Simulation summary

Q: What does DFT (LDA) give for a rutile-type IrO2(101) slab (7.7 Å thick layer)?
A: The E_vac − EF is 5.6 eV.

Task: estimate the HSE12 result for the point defect Fe_Al (11-fold site) in δ-Pd2Al3 (P-3m1, No. 164) (1/18 substitution).
Answer: density of states within about 0.4 eV of the Fermi energy 0.214 states/eV per atom, spin polarization ratio near the Fermi energy -4.82 %, total spin magnetic moment of the cell 3.962 μB and highest spin magnetic moment among all atomic sites 3.706 μB

Task: estimate the HSEsol result for a Cu7In6(10-11) slab (R-3m, No. 166) (8.9 Å thick layer).
Answer: computed electronic band gap 0.0 eV

Q: What does DFT (LDA) give for the point defect Cl_S in Sr2Cu2ZnO2S2 (I4/mmm, No. 139) (with 25% chlorine)?
A: The computed electronic gap between occupied and empty levels is 0.000 eV.

Q: What does DFT (LDA) give for a Ba2GeNAs(010) slab (P21/m, No. 11) (8.4 Å thick layer) (remark: doubtful: it includes the strain energy of another functional's geometry)?
A: The E_surf is 0.6 J/m².

Task: estimate the HISS result for a (010) film of Mg2BN2Br (approximately 10 Å thick, with Ga on the outermost B sites).
Answer: computed electronic band gap 3.6 eV

Q: What does MACE-MPA-0 (machine-learned potential) give for the (11-20) surface of CoPdSi4 (R-3m) (3.9 Å film)?
A: The E_surf is 1.3 J/m².

Task: estimate the SevenNet-0 (machine-learned potential) result for the point defect Ge_Sn^0 in SnGeSe3 (P21/c, No. 14) (40-atom simulation cell, with respect to the elemental phases) (remark: doubtful: it includes the strain energy of another functional's geometry).
Answer: formation enthalpy 0.5 eV